Q: What does hybrid DFT (HSE06) give for SrPbHf2O6 (space group Cm)?
A: The crystal density is 8.257 g/cm3, the mean nearest-neighbor separation is 2.139 Å, the lattice constant a is 11.08 Å, the cell length b is 5.609 Å, the cell length c is 5.521 Å and the lattice angle β of the conventional cell is 118.7 degrees.

Q: What does DFT (r2SCAN) give for TaNb2Mo2W6 (space group Cm)?
A: The crystal density is 15.37 g/cm3, the mean nearest-neighbor separation is 2.745 Å, the lattice constant a is 16.31 Å, the cell length b is 3.188 Å, the cell length c is 7.163 Å and the lattice angle β of the conventional cell is 105.4 degrees.

Task: estimate the DFT (r2SCAN) result for Y6TaNbO14 (space group C2).
Answer: crystal density 5.847 g/cm3, mean nearest-neighbor separation 2.093 Å, lattice constant a 10.49 Å, cell length b 7.509 Å, cell length c 7.434 Å and lattice angle β of the conventional cell 90.02 degrees

Task: estimate the DFT (r2SCAN) result for Ga2Hf3O2Zr3 (space group Cm, No. 8).
Answer: crystal density 9.822 g/cm3, mean nearest-neighbor separation 2.376 Å, lattice constant a 11.10 Å, cell length b 3.441 Å, cell length c 8.677 Å and lattice angle β of the conventional cell 90.02 degrees